First-principles data

According to r2SCAN+rVV10, one Cl2 molecule in amorphous TiSi2O6 (at one cell's lowest site, centred 3.06 Å from the nearest atom of the undisturbed glass, closest contact Cl to O 2.50 Å, at rest) (remark: a learned potential made the glass; for the intact gas, which may also react with the glass) has a harmonic vibrational frequency of the guest's highest mode with the glass atoms frozen of 540 1/cm, a harmonic wavenumber ν̃ of the 2nd highest guest mode in a rigid glass matrix of 150 1/cm, a 3rd highest guest harmonic frequency in the frozen-host approximation of 140 1/cm, a 4th highest harmonic frequency of the guest (host atoms fixed) of 100 1/cm, a 5th highest harmonic frequency of the guest (host atoms fixed) of 90 1/cm and a 6th highest harmonic frequency of the guest (host atoms fixed) of 60 1/cm.